{"formula": "hexagonal La2O3", "sg": "P-3m1", "case": "Si on La's site next to a vacancy of O, charge +2, spin 1/2, on the O site with 6 La at a mean 2.73 Å, about Cs symmetry, nucleus: La with 6 O at 2.35 to 2.71 Å, with the most spin", "xc": "HSE", "net spin on the atom (in its Voronoi cell) [electrons]": 0.195, "net s spin on the atom (in its PAW sphere) [electrons]": 0.005, "net p spin on the atom (in its PAW sphere) [electrons]": 0.014, "net d spin on the atom (in its PAW sphere) [electrons]": 0.032, "net f spin on the atom (in its PAW sphere) [electrons]": 0.008}
{"formula": "ZrSiO4", "sg": "I41/amd", "case": "F on O's site next to a vacancy of Si, charge 0, spin 1/2, about Cs symmetry, nucleus: F with 2 Zr at 2.04 to 2.24 Å, part of the defect, 2.65 Å from the atom with the most spin", "xc": "HSE", "net spin on the atom (in its Voronoi cell) [electrons]": 0.000}
{"formula": "zinc-blende GaP", "sg": "F-43m", "case": "Sb on Ga's site, charge -1, spin 1/2, about C3v symmetry, nucleus: P with 3 Ga at 2.32 to 2.35 Å and 1 Sb at 2.59 Å, 2.59 Å from the atom with the most spin, mean of 3 alike", "xc": "PBEsol on HSE06 geometries", "net spin on the atom (in its Voronoi cell) [electrons]": 0.052}
{"formula": "GaN", "case": "platinum substitutional on gallium (PtGa), charge +2, spin 1/2, about Cs symmetry, nucleus: Pt with 4 N at 1.96 to 1.98 Å, part of the defect and with the most spin", "xc": "r²SCAN on HSE06 geometries", "net spin on the atom (in its Voronoi cell) [electrons]": 0.402}
{"formula": "4H-SiC", "case": "magnesium–boron complex (MgSi–BSi), 4H polytype, charge 0, spin 3/2, on the quasi-cubic site of Si and the quasi-cubic site of Si, about C1 symmetry, nucleus: Mg with 4 C at 2.12 to 2.16 Å, part of the defect, 2.12 Å from the atom with the most spin", "xc": "PBEsol on HSE06 geometries", "remark": "the ground state is unsure", "net spin on the atom (in its Voronoi cell) [electrons]": 0.127}
{"formula": "Si", "case": "sulfur–indium complex (SSi–InSi), charge 0, spin 1/2, about C3v symmetry, nucleus: In with 3 Si at 2.52 Å and 1 S at 2.69 Å, part of the defect, 3.99 Å from the atom with the most spin", "xc": "DD-PBE0 on HSE06 geometries", "remark": "probably depends on the cell's size", "net spin on the atom (in its Voronoi cell) [electrons]": 0.018}
{"formula": "GaAs", "case": "gallium–boron complex (GaAs–BGa), charge -1, spin 1/2, about Cs symmetry, nucleus: Ga with 4 As at 2.46 to 2.47 Å, 6.21 Å from the atom with the most spin, mean of 2 alike", "xc": "PBEsol on HSE06 geometries", "net spin on the atom (in its Voronoi cell) [electrons]": 0.023}
{"formula": "wurtzite AlN", "sg": "P63mc", "case": "Cr on Al's site, charge -2, spin 5/2, about C3v symmetry, nucleus: Cr with 4 N at 2.13 to 2.15 Å, part of the defect and with the most spin", "xc": "PBEsol on HSE06 geometries", "net spin on the atom (in its Voronoi cell) [electrons]": 3.999}
{"formula": "ferroelectric orthorhombic HfO2", "case": "vacancy–lanthanum complex (VO–LaHf), charge 0, spin 1/2, on the O site with 3 Hf at a mean 2.10 Å, about C1 symmetry, nucleus: Hf with 6 O at 2.04 to 2.20 Å, with the most spin", "xc": "PBEsol on HSE06 geometries", "remark": "the electron may be partly the host's own", "net spin on the atom (in its Voronoi cell) [electrons]": 0.251}
{"formula": "rutile TiO2", "sg": "P42/mnm", "case": "Mn on Ti's site, charge -2, spin 5/2, about D2h symmetry, nucleus: Ti with 6 O at 1.87 to 1.99 Å, 3.56 Å from the atom with the most spin, mean of 4 alike", "xc": "HSE", "net spin on the atom (in its Voronoi cell) [electrons]": 0.029, "net p spin on the atom (in its PAW sphere) [electrons]": 0.001, "net d spin on the atom (in its PAW sphere) [electrons]": 0.029}
{"formula": "beta-Si3N4", "case": "phosphorus–magnesium complex (PSi–MgSi), charge +1, spin 1, about C1 symmetry, nucleus: P with 4 N at 1.57 to 1.69 Å, part of the defect, 3.58 Å from the atom with the most spin", "xc": "PBEsol on HSE06 geometries", "net spin on the atom (in its Voronoi cell) [electrons]": 0.002}
{"formula": "sinoite (Si2N2O)", "case": "vanadium substitutional on silicon, charge 0, spin 1/2, about C1 symmetry, nucleus: Si with 1 O at 1.62 Å and 3 N at 1.71 to 1.73 Å, 3.07 Å from the atom with the most spin", "xc": "r²SCAN on HSE06 geometries", "net spin on the atom (in its Voronoi cell) [electrons]": 0.003}